Computed values

tetragonal TiAu8 in I4/mmm was studied in r2SCAN, where its mass per unit volume equals 17.19 g/cc, its average nearest-neighbor distance ⟨dNN⟩ equals 2.846 Å, its a-axis length equals 8.895 Å, its unit-cell edge length c equals 3.964 Å and its mean separation ⟨d⟩ between gold and its 12 closest neighbors equals 2.919 Å.

Within r2SCAN, the (10-10) surface of Ca3Pd2In3Ge in P-62m (19.7 Å film) is found to have an E_vac − EF of 3.03 eV.

tetragonal In2Al3Sb5 in I-4m2 was studied in LDA, where its average electron effective mass equals 0.04 m_e.

Within r2SCAN, antimony replacing tin (Sb_Sn) in triclinic Sn2GeTe4 in P-1 (on 1 of 10 sublattice sites) is found to have an a-axis length of 4.190 Å, a b-axis lattice constant of 7.381 Å, a unit-cell edge length c of 8.296 Å, a ⟨d⟩ from the doped site to its 6 NNs of 3.077 Å and a change in cell volume per atom of 0.343 %.

Within r2SCAN, orthorhombic Pt5Ga3 in Pbam is found to have a formation energy of -0.59 eV atom⁻¹.

the tetragonal SrAgGe3(100) surface in I4mm (4.5-Å-thick slab) was studied in PBEsol, where its E_vac − EF equals 4.18 eV.

Within PET-MAD-S 1.6 (machine-learned potential), monoclinic La2Y3ScTe6 in C2/m is found to have an arithmetic mean of the Voigt and Reuss shear moduli of 22.55 GPa, a Young's modulus (Voigt–Reuss–Hill average) of 60.11 GPa and a Voigt-Reuss-Hill Poisson ratio ν_VRH of 0.333.

triclinic Cd3Zn13Au2Se12Te6 in P1 (long dopant–dopant distance) was studied in HSE06 (remark: doubtful: it includes the strain energy of another functional's geometry), where its pair association energy (negative favors association) equals 0.022 eV.